Calculated properties

SrIrSi3 (space group I4mm, No. 107) was studied in r2SCAN meta-GGA, where its ΔEf equals -0.6 eV atom⁻¹.
Within r2SCAN meta-GGA, KW(PO4)2 (space group C2/m) is found to have a max. atomic moment of 0.44 μB, a magnetic polarization J of 0.07 T and an energy gain of the FM state over the most stable alternative spin configuration of 0.0 meV per magnetic atom.
PbIBr (space group R-3) was studied in DFT (PBE), where its ΔEf equals -0.8 eV atom⁻¹.
Within r2SCAN meta-GGA, BaZr(AsO4)2 (space group P-3m1) is found to have a magnetic moment of 0.0 μ_B/atom.
Within DFT (PBE), Sm2TiN3 (space group P-3m1, No. 164) is found to have a ΔEf of -1.4 eV atom⁻¹.
KZnIr2O6 (space group P-31m, No. 162) was studied in r2SCAN meta-GGA, where its V/N equals 15 Å³ per atom.
V2CoB6 (space group P6/mmm) (no spin) was studied in r2SCAN meta-GGA, where its ΔEf equals -0.4 eV atom⁻¹.
Within r²SCAN+U, Mn2O3(OH) (space group P21) is found to have a mass density of 4.75 g/cm³, a formation energy with respect to competing phases of 44 meV/atom and a DOS at EF of 0.14 per eV per atom.
Mg4Mn2GeO8 (space group I4/mmm, No. 139) was studied in r2SCAN meta-GGA, where its max. atomic moment equals 4.10 μB, its magnetic polarization J equals 0.00 T and its energy gain of the FM state over the most stable alternative spin configuration equals -98.7 meV per magnetic atom.
Within PBEsol+DMFT at 600 K with a fixed double counting, paramagnetic, Fe3Pt (space group Pm-3n, No. 223) (double counting: fixed, kelvin: 600) is found to have a band gap of the paramagnetic state from DMFT of 0.0 eV, a largest persistent on-site moment along one axis in the paramagnetic DMFT solution of 2.4 μB and a maximum instantaneous local moment along a single axis (DMFT) of 2.69 μB.
KLuP2S6 (space group P312) was studied in DD-RSH-CAM with spin-orbit coupling, where its calculated energy gap equals 5.0 eV.
CrSbSe3 (space group Pnma) (element: Cr) was studied in r²SCAN+U+V, where its mean U_LR (r2SCAN) equals 5.99 eV and its average intersite interaction V with the ligands from r2SCAN linear-response theory equals 0.48 eV.
Within r2SCAN meta-GGA, K2Ta2WO9 (space group P4mm, No. 99) is found to have a ΔEf of -2.7 eV atom⁻¹.
RbV2HTe2 (space group P4/mmm, No. 123) was studied in r2SCAN meta-GGA, where its max. atomic moment equals 1.86 μB, its magnetic polarization J equals 0.00 T and its energy gain of the FM state over the most stable alternative spin configuration equals -306 meV per magnetic atom.
AgPbAuO2 (space group C2/c, No. 15) was studied in r²SCAN+rVV10, where its modulus of elasticity in shear equals 20 GPa and its Young modulus equals 53 GPa.
YCu5S4 (space group C2/c, No. 15) was studied in DFT (PBE), where its mass density equals 5.17 g/cm³, its formation energy with respect to competing phases equals 20 meV/atom and its cohesive energy per atom equals 4.03 eV atom⁻¹.